Calculated properties

[HSE06 on r2SCAN geometries] a-InGaZnO (In:Ga:Zn = 3:1:1), O atom (bonded to 2 In, 1 Ga and 1 Zn; to 1 In, 1 Ga and 1 Zn without the defect; 2.91 Å from the defect) at an O vacancy (charge 0; the missing O was bonded to 2 In and 2 Zn; nearest metals In at 1.6 Å, In at 1.8 Å, Zn at 2.3 Å, Zn at 2.5 Å and Zn at 3.2 Å) (remark: such values missed their lab check; a learned potential made the glass; includes a lasting rearrangement of the glass): C_Q (e²qQ/h) of ¹⁷O = 4.30 MHz
[r2SCAN] an extra B atom in amorphous WN, in one cell, at the highest saddle of the easiest endless path, with nearby atoms N 1.48, N 1.50, W 2.14, W 2.31, W 2.60 Å away, without zero-point energy (remark: not checked against measurements; for H in metallic glasses such barriers are mostly above the measured ones; a learned potential made the glass): apparent activation energy of permeation per atom, α-rhombohedral B reference = 2.41 eV
[ωB97M-V/SMD//B3LYP-D4] aqueous cleavage of the Ga-O bond of Ga(OH)2(H2O)-OIn(OH)2(H2O) (a cluster model of an oxide of In, Ga, Zn or Sn, such as IGZO or ITO) by oxalic acid, 3 added explicit waters, c(etchant) = 1 mol/L, via initial addition of the new group to the metal (remark: this method missed its lab check; the change with temperature is unreliable; the metal has fewer neighbors than in many solids, so may react far more easily than its film; the metal may hold too few waters; ωB97M-V's barriers on metals are below measured ones; forms with a further bridge, which can be much lower, were left out): Gibbs energy of activation at 80 °C taken as the largest increase from the reactants or any preceding minimum = 54.1 kJ/mol, base-10 logarithm of the per-bond Eyring rate in s⁻¹ at 80 °C and an etchant concentration of 1 mol L⁻¹ = 4.9
[r2SCAN on r2SCAN+rVV10 geometries] OH-terminated β-Ga₂O₃(010) with 5.8 terminal and 5.8 bridging hydroxyls per nm², Hf atom (in C8H26HfN4; bonded to 4 N, and to 2 O of the surface) of reacted Hf(NMe2)4 (turned into C8H26HfN4 (with H2 from the slab, on O)), 0.73 nm⁻² coverage (remark: other products may be lower): ground-state q_Bader(Hf) = 2.53 e, net Bader charge of the core-ionized hafnium atom, core-hole charge included = 2.55 e, Bader electrons gained by the adsorbate upon core-hole creation (overestimates the charge transfer) = 0.26
[PW6B95-D3(BJ)//ωB97X-D3(BJ)] the gas-phase protolysis TaBr3F2 + HF → TaBr2F3 + HBr (remark: the same calculation in ωB97M-V missed its lab check on activation energies): enthalpy of activation at 298 K (singlet pathway, from separated reactants) = -3.2 kJ/mol
[r2SCAN+rVV10 on r2SCAN geometries] bare NbN(100), recoil ejection of Nb from the surface, kick along the outward normal to the Nb atom, which has 5 Nb-N bonds to the surface and lies 0.35 Å below the highest atom, 0.78 nm² cell at 0 K (remark: not checked against measurements): energy cost of removing a neutral niobium atom with all atomic positions fixed = 9.27 eV
[ωB97X-D3(BJ)] gas-phase transition state leading from RhH(CO)₃ and SiHCl₃ to the oxidative-addition product RhH₂(SiCl₃)(CO)₃, on the S = 0 spin surface: imaginary-mode wavenumber (magnitude) = 18 cm-1, sum of Hirshfeld atomic charges Σq over the fragment from reactant 1 = 0.01 e
[HSE06 ΔSCF on r2SCAN geometries] amorphous In-Ga oxide (In:Ga = 2:1), O atom (neighbours Ga at 1.82 Å (which has 4 O), Ga at 1.93 Å (5 O), In at 2.09 Å (6 O); 2.7 Å from the defect) at an O vacancy holding one H (charge -1; as H on metal; the missing O was bonded to 1 In and 2 Ga; nearest metals Ga at 1.7 Å, Ga at 1.9 Å, In at 1.9 Å, In at 3.2 Å and In at 3.3 Å) (remark: not checked against measurements; a learned potential made the glass; it may ionize in a larger cell; metals trap two of the electrons, and in HSE06 such forms are almost never as stable as charge +1; without the cell's charged background, about 0.2 eV higher per unit of positive charge): ΔBE(O 1s) relative to the O mean in the defect-free film = -0.03 eV
[LDA] parallel bilayer of H-WTe2 on SnS2 in AbC CaC stacking, registry given bottom first, anions in caps, strained to a shared lattice constant a (remark: not checked against measurements; rough, as the gap is nearly or fully closed): energy relative to AbC AbA stacking = 79.56 meV per unit cell, vertical distance between the nearest atomic planes of adjacent layers = 3.863 Å, potential step (top vacuum minus bottom vacuum) = 290.7 mV
[r2SCAN] amorphous In-Zn oxide (In:Zn = 1:3), O atom (of a hydroxyl; neighbours Zn at 2.03 Å (which has 5 O), In at 2.23 Å (5 O); H at 0.977 Å; 0.98 Å from the defect) at two interstitial H from a split H2 (charge 0; as one H on metal and a hydroxyl; the metals nearest to either H are Zn at 1.6 Å, Zn at 1.7 Å, Zn at 2.5 Å, Zn at 2.5 Å and In at 2.7 Å) (remark: such values missed their lab check; a learned potential made the glass; includes a lasting rearrangement of the glass): C_Q (e²qQ/h) of ¹⁷O = -5.78 MHz, asymmetry parameter of the nuclear quadrupole interaction = 0.32
[transition-state theory on RPBE//r2SCAN+rVV10] bare Rh(111), reaction Et* → CH2=CH2* + H* (ligand's decomposition on a metal; following C2H6 → Et* + H), 0.99 nm² cell (remark: its electronic state is in doubt; r2SCAN+rVV10's magnetism here may be an artefact): log10 of the rate constant in s⁻¹ at 100 °C = 7.2, log10 of the rate constant in s⁻¹ at 200 °C = 8.4, log10 of the rate constant in s⁻¹ at 300 °C = 9.1, log10 of the rate constant in s⁻¹ at 400 °C = 9.7
[rev-vdW-DF2] scission of surface-bound CHC(O)CCO into surface-bound CHC(C)O and CO on Ir(100): C–C separation in the transition state of the bond undergoing scission = 1.88 Å, imaginary frequency of the transition state (magnitude, rigid slab) = 527 cm-1, net charge on the adsorbate at the saddle point (Bader partitioning) = -0.71 e, zero-point energy correction to the forward activation energy = -0.05 eV
[r2SCAN] a-InGaZnO (In:Ga:Zn = 1:4:1), Ga atom (bonded to 5 O; 2.63 Å from the defect) at interstitial H (charge +1; as a hydroxyl; nearest metals Ga at 2.5 Å, Ga at 2.6 Å, Ga at 2.6 Å, Ga at 3.1 Å and Ga at 3.2 Å) (remark: not checked against measurements; a learned potential made the glass; without the cell's charged background, about 0.2 eV higher per unit of positive charge; with the core hole its sign may differ): Ga 1s BE shift (initial state only) vs. mean Ga BE of the defect-free film = -0.24 eV, initial-state contribution to the Ga 1s binding energy shift, referenced to the same atom with no defect present = 0.04 eV
[HISS] oxygen-vacancy–sulfur complex near the interface of an amorphous Al₂O₃ film on amorphous In₃GaZn₂O₈, 0.4 Å deep in a-Al₂O₃, measured from interface 1 (remark: one site in one model; the passivant doesn't stay bonded at the defect; its depth differs with its charge; the same calculation in HSE06 missed its lab check): Fermi level above the amorphous In₃GaZn₂O₈ VBM at which charge states +6 and +4 have equal formation energy = 1.67 eV, Fermi level above the amorphous In₃GaZn₂O₈ VBM at which charge states +4 and +2 have equal formation energy = 2.33 eV, Fermi level above the amorphous In₃GaZn₂O₈ VBM at which charge states +4 and 0 have equal formation energy = 2.28 eV
[PBEsol] clean β-Si₃N₄(0001) surface, band of the antisymmetric C-H stretch of CH3 bonded to N (the 3rd highest in wavenumber of 3 such; one mode per cell) at the reacting site after the step SiMe3(NMe2) → SiMe3* + NMe2*, slab model with a cell area of 1.5 nm² (remark: such values missed their lab check in r2SCAN+rVV10; the product may have lower forms): harmonic vibrational wavenumber ν̃ = 2950 cm-1
[LDA] zinc blende Al0.75Sc0.25N with Mg on 2.08% of the cation sites and Zr on 2.08% of the cation sites, stress-free, one quasi-random Al34Sc12ZrMgN48 cell (remark: not checked against measurements): a = 4.476 Å
[ωB97X-D3(BJ)] product complex of the gas-phase protolysis Ti(N(CH3)2)4 + (CH3)3CNH2 → Ti((CH3)3CNH)(N(CH3)2)3 + HN(CH3)2, 2S+1 = 1: ΔS(298 K, 1 bar) relative to separated reactants = -204.2 J/(mol K), sum of Hirshfeld atomic charges Σq over the fragment from reactant 1 = 0.05 e
[r2SCAN-D4/SMD//B3LYP-D4] oxidation of the Ge–Si bond in the SiGe cluster model GeH₂(OH)-SiH₃ by H₂SO₅ in aqueous solution, 1 mol dm⁻³ preassociated etchant, 3 further water molecules treated explicitly, oxidation in more than one elementary step (remark: this method missed its lab check; in ωB97M-V/SMD it lies below a neighboring minimum, so is no barrier from that side): ΔG_TS1 vs. isolated reactants (Si–O bond making plus 2 H transfers, T = 25 °C) = 59.2 kJ/mol
[ωB97M-V/C-PCM//B3LYP-D4] the aqueous cleavage of the Si-C bond of Si(OH)3-CH3 (a cluster model of a low-k organosilicate) by HF2⁻, 4 further explicit waters, etchant at 1 mol/L, associative path (remark: this method missed its lab check): Gibbs energy of activation at 25 °C taken as the largest increase from the reactants or any preceding minimum = 152.8 kJ/mol, base-10 logarithm of the per-bond Eyring rate in s⁻¹ at 25 °C and an etchant concentration of 1 mol L⁻¹ = -14.0
[PBEsol (partly with r2SCAN force constants) + T-matrix] diamond cubic Si [Fd-3m], Mn on Si's site, neutral, 3 unpaired electrons (remark: not checked against measurements; leaves out scattering by the defect's spin or reorientation; rough, as its electronic state depends on the k-points; rough, as an atom is too loosely held to be harmonic): frequency of the lowest phonon-scattering resonance, sharp or broad, determined from scattering phase shifts = 0.86 THz
[r2SCAN on HSE06 geometries] monoclinic hafnium oxide [P2₁/c], Te substituting for O (Te_O), charge +1, spin 1/2, on the O site with 3 Hf at a mean 2.08 Å, about C1 symmetry, nucleus: Hf with 6 O at 2.02 to 2.26 Å and 1 Te at 2.93 Å, 2.93 Å from the atom with the most spin (remark: this charge is never the stable one): spin density integrated over the atom's Voronoi cell = 0.024 electrons
[r2SCAN ΔSCF] monoclinic ZrO2 [P21/c], Au on Zr's site, charge +1, atom: O with 1 Au at 1.98 Å and 2 Zr at 2.12 to 2.15 Å, 2.0 Å from the defect (remark: such values missed their lab check): ΔEB(O 1s) relative to the same site in the perfect lattice = 0.97 eV, O 1s BE shift referenced to the mean over O sites in the pristine host = 0.74 eV, initial-state term of ΔEB(O 1s) (defective minus perfect crystal, same site) = 1.54 eV, final-state term of the O 1s CLS (referenced to the equivalent site in the defect-free bulk) = -0.57 eV
[r2SCAN+rVV10] amorphous MgSiO3, reaction Mg-O + H2 → Mg-H + H-O of one molecule with one Mg-O bond, at one 2.01 Å bond picked for a low transition state, with the attacked Mg bonded to 4 O, and the leaving O to 1 Si and 3 Mg at angles of 88°, 91° and 122° to the bond (remark: barely checked against measurements; a learned potential made the glass; other bonds change too; probably about 0.2 eV too low, to judge by coupled cluster on molecules; the search is unsure in glasses with a metal; a higher saddle may lie on the way): transition-state energy above the molecule's lowest state beside the bond = 0.84 eV
[r2SCAN+rVV10//rev-vdW-DF2] H₂O_ad on the CoAl(110) facet terminated by both Al and Co and already bearing AlCl at a surface density of 6.6 nm⁻², periodic surface cell of 0.91 square nanometres (remark: the same calculation in rev-vdW-DF2 missed its lab check on clean surfaces; an adsorbed state may be short-lived; the slab's lower magnetic state isn't used): adsorbate binding energy (negative = attractive) = -0.50 eV, change in adsorbate binding energy from the clean surface (positive = weakened, negative = strengthened) = -0.01 eV
[LAK on r2SCAN geometries] amorphous InGaZnO4, O atom (bonded to 1 In, 1 Ga and 2 Zn; 2.92 Å from the defect) at an O vacancy holding one H (charge -1; as H on metal; the missing O was bonded to 1 In, 2 Ga and 1 Zn; nearest metals Ga at 1.5 Å, Zn at 1.7 Å, In at 2.4 Å, Ga at 2.5 Å and Ga at 2.9 Å) (remark: such values missed their lab check; a learned potential made the glass; it may ionize in a larger cell; metals trap two of the electrons, and in HSE06 such forms are almost never as stable as charge +1; the sign means little, as η is near 1): C_Q (e²qQ/h) of ¹⁷O = -2.10 MHz
[r2SCAN] In-Zn-O in the amorphous phase (In:Zn at. ratio 5:1), 102 O atoms, quenched structure 6, no defects (remark: not checked against measurements; a learned potential made the glass): initial-state σ(ΔEB) of O 1s across atoms = 0.31 eV, min. O 1s ΔEB (initial state, vs. mean) = -0.86 eV, maximum ΔEB(O 1s) (initial-state, relative to the atoms' mean) = 0.65 eV
[r2SCAN] In-Zn-O in the amorphous phase (In:Zn at. ratio 1:1), O atom (bonded to 2 In and 2 Zn; 3.03 Å from the defect) at interstitial H (charge -1; as H on metal; nearest metals In at 1.9 Å, Zn at 2.0 Å, In at 2.2 Å, In at 3.0 Å and In at 3.4 Å) (remark: such values missed their lab check; a learned potential made the glass; usually not the lowest form at this charge; includes a lasting rearrangement of the glass): C_Q (e²qQ/h) of ¹⁷O = 2.84 MHz, asymmetry parameter of the nuclear quadrupole interaction = 0.20
[harmonic transition-state theory on optB88-vdW//rev-vdW-DF2] the reaction Ti(CH3CH(CH2)CH3)CpCl2* → Ti(CH3C(CH2)CH3)CpCl2* + H* on Al-terminated γ-TiAl(110) (remark: the same calculation in rev-vdW-DF2 missed its lab check on barriers; the barrier may be far too high, as the path may not begin at the reactant's lowest pose; further bonds break past the saddle): lg(k_fwd/s⁻¹) at 200 °C = 6.9, lg(k_fwd/s⁻¹) at 300 °C = 7.9, lg(k_fwd/s⁻¹) at 400 °C = 8.7, log10 of the backward rate constant in site⁻¹ s⁻¹ at 300 °C and unit coverages = 9.1
[r2SCAN with a full core hole] Ga-Zn-O in the amorphous phase (Ga:Zn at. ratio 1:1), O atom (neighbours Ga at 1.83 Å (which has 4 O), Zn at 1.90 Å (3 O), Zn at 1.96 Å (4 O)), defect-free, melt-quenched sample 5, broadened by 1 eV, energy scale aligned to the experimental peak of ZnO (remark: not checked against measurements; a learned potential made the glass): O K-edge absorption cross section at the 1st of 3 peaks = 1.01 Mb, O K-edge XAS peak cross-section (peak 2 of 3) = 0.97 Mb, O K-edge absorption cross section at the 3rd of 3 peaks = 0.38 Mb
[optB88-vdW//rev-vdW-DF2] reaction Ir(CH2CHCH2)(CH2CCH2)* → Ir(CH2CHCH2)* + CH2CCH2* on Si-terminated IrSi(011) (axes b < a < c) precovered with 15.3 Si per nm², periodic surface cell of 1.57 square nanometres (remark: the same calculation in rev-vdW-DF2 missed its lab check on clean surfaces' barriers; the surface itself rearranges; the saddle has no imaginary mode on a rigid slab; the layer is metastable; the saddle is mainly another motion than the bond's breaking): ETS − EIS, with the adsorbed reactant as initial state = 1.06 eV
[r2SCAN] In-Ga-O in the amorphous phase (In:Ga at. ratio 1:2), O atom (bonded to 1 In and 2 Ga; 2.43 Å from the defect) at an O vacancy holding two H (charge +2; as one H on metal and a hydroxyl; the missing O was bonded to 3 Ga; nearest metals Ga at 1.8 Å, Ga at 2.3 Å, Ga at 2.7 Å, Ga at 3.0 Å and Ga at 3.0 Å) (remark: not checked against measurements; a learned potential made the glass; without the cell's charged background, about 0.2 eV higher per unit of positive charge; with the core hole its sign may differ): O 1s BE shift (initial state only) vs. mean O BE of the defect-free film = 0.55 eV, initial-state contribution to the O 1s binding energy shift, referenced to the same atom with no defect present = 0.25 eV
[r2SCAN] amorphous In-Zn oxide (In:Zn = 2:1), O atom (bonded to 3 In and 1 Zn; 3.61 Å from the defect) at an O vacancy (charge 0; the missing O was bonded to 3 In; nearest metals In at 1.3 Å, In at 1.7 Å, In at 3.4 Å, Zn at 3.5 Å and In at 3.5 Å) (remark: such values missed their lab check; a learned potential made the glass; the structure isn't a minimum in HSE06; it may ionize in a larger cell; includes a lasting rearrangement of the glass): C_Q (e²qQ/h) of ¹⁷O = -2.46 MHz, asymmetry parameter of the nuclear quadrupole interaction = 0.32